Calculations on In2AlZn3Y3La3 in Imm2 with PBEsol yield an atomic volume of 25.4 A^3/atom.